Simulation summary

According to optB88-vdW, AsB2P (space group P-4m2, tetragonal) has a BP–BAs mixing energy (F-43m endmembers as reference) of 18.17 meV atom⁻¹.